| Formula | Symmetry | System | Functional | Ionization energy [eV] |
|---|---|---|---|---|
| ordered Hg0.75Cd0.25S (101) | I-42m, tetragonal | terminated by half a layer of Hg over S, Hg, S and Cd, from the bulk band edges | r2SCAN+rVV10 | 6.24 |